Simulation summary

PBEsol+DMFT run on TiCd2Sn (space group P4/mmm) finished: largest lasting magnetic moment of any d shell in the paramagnetic regime = 0.332 Bohr magnetons, maximum instantaneous local moment of a d shell = 1.789 Bohr magnetons, quasiparticle mass renormalisation = 1.292
PBEsol+DMFT run on W2Ru3Ir3 (space group Amm2) finished: largest lasting magnetic moment of any d shell in the paramagnetic regime = 0.082 Bohr magnetons, maximum instantaneous local moment of a d shell = 1.530 Bohr magnetons, quasiparticle mass renormalisation = 1.079
PBEsol+DMFT run on TiNbP2 (space group P-3m1) finished: largest lasting magnetic moment of any d shell in the paramagnetic regime = 0.224 Bohr magnetons, maximum instantaneous local moment of a d shell = 1.737 Bohr magnetons, quasiparticle mass renormalisation = 1.205
PBEsol+DMFT run on LaTi2InC (space group P4/mmm) finished: largest lasting magnetic moment of any d shell in the paramagnetic regime = 0.394 Bohr magnetons, maximum instantaneous local moment of a d shell = 1.625 Bohr magnetons, quasiparticle mass renormalisation = 1.458
PBEsol+DMFT run on Rh2PdAl (space group P4/mmm), on the lattice of Rh2CuAl finished: largest lasting magnetic moment of any d shell in the paramagnetic regime = 0.128 Bohr magnetons, maximum instantaneous local moment of a d shell = 1.186 Bohr magnetons, quasiparticle mass renormalisation = 1.205
PBEsol+DMFT run on Ti2PtNiAl2 (space group P-6m2) finished: largest lasting magnetic moment of any d shell in the paramagnetic regime = 0.234 Bohr magnetons, maximum instantaneous local moment of a d shell = 1.634 Bohr magnetons, quasiparticle mass renormalisation = 1.224
PBEsol+DMFT run on TiTaNb2C2 (space group P3m1) finished: largest lasting magnetic moment of any d shell in the paramagnetic regime = 0.097 Bohr magnetons, maximum instantaneous local moment of a d shell = 1.682 Bohr magnetons, quasiparticle mass renormalisation = 1.063
PBEsol+DMFT run on VCoSb (space group F-43m), at 2.5 GPa finished: largest lasting magnetic moment of any d shell in the paramagnetic regime = 1.121 Bohr magnetons, maximum instantaneous local moment of a d shell = 2.171 Bohr magnetons, quasiparticle mass renormalisation = 1.891
PBEsol+DMFT run on FeRh3Al2 (space group P4/mmm) finished: largest lasting magnetic moment of any d shell in the paramagnetic regime = 2.962 Bohr magnetons, maximum instantaneous local moment of a d shell = 3.089 Bohr magnetons
PBEsol+DMFT run on NbGa (space group Cmcm), -1.5% biaxial strain in the (010) plane, other dimensions held finished: largest lasting magnetic moment of any d shell in the paramagnetic regime = 0.076 Bohr magnetons, maximum instantaneous local moment of a d shell = 1.730 Bohr magnetons, quasiparticle mass renormalisation = 1.108
PBEsol+DMFT run on VRuIrGa (space group F-43m) finished: largest lasting magnetic moment of any d shell in the paramagnetic regime = 0.833 Bohr magnetons, maximum instantaneous local moment of a d shell = 1.942 Bohr magnetons, quasiparticle mass renormalisation = 1.713
PBEsol+DMFT run on NiAl4 (space group I4/mmm) finished: largest lasting magnetic moment of any d shell in the paramagnetic regime = 0.020 Bohr magnetons, maximum instantaneous local moment of a d shell = 0.930 Bohr magnetons, quasiparticle mass renormalisation = 1.048
PBEsol+DMFT run on SrIrRhS6 (space group P312) finished: largest lasting magnetic moment of any d shell in the paramagnetic regime = 0.020 Bohr magnetons, maximum instantaneous local moment of a d shell = 1.234 Bohr magnetons, quasiparticle mass renormalisation = 1.017
PBEsol+DMFT run on Nb2PtAu (space group Cmmm) finished: largest lasting magnetic moment of any d shell in the paramagnetic regime = 0.115 Bohr magnetons, maximum instantaneous local moment of a d shell = 1.740 Bohr magnetons, quasiparticle mass renormalisation = 1.102
PBEsol+DMFT run on MnCo3Se4 (space group P-43m) finished: largest lasting magnetic moment of any d shell in the paramagnetic regime = 4.504 Bohr magnetons, maximum instantaneous local moment of a d shell = 4.552 Bohr magnetons
PBEsol+DMFT run on PdRh2Ga3 (space group P4/mmm) finished: largest lasting magnetic moment of any d shell in the paramagnetic regime = 0.024 Bohr magnetons, maximum instantaneous local moment of a d shell = 1.172 Bohr magnetons, quasiparticle mass renormalisation = 1.067